ordered Si₀.₅Ge₀.₁₂₅Sn₀.₃₇₅ (space group Pmm2), point defect V_Si⁰ (site 3 of 3), supercell size: 32 atoms, reference: pure elements | vdW-DF3-opt1 (remark: doubtful: it includes the strain energy of another functional's geometry) | formation energy: 1.43 eV
Mo₂RuTe₄ (space group P1̄) | HSE06 (remark: doubtful) | electron effective mass: 0.83 electron masses